Simulation summary

Task: estimate the r²SCAN on r²SCAN+rVV10 geometries result for a C atom (bonded to 3 H and Si; C-Si 1.91 Å) of intact adsorbed SiMe3(NHSiMe3) on Ir(111)-(2×2)-O (θ = 1/4, fcc sites) (adsorbed at an areal density of 0.98/nm²).
Answer: ground-state QTAIM charge of C -0.72 e, C Bader charge (core-hole state, incl. hole charge) -1.43 e and change in adsorbate Bader electron population from the ground state to the core-hole state (overestimates electron transfer) 0.40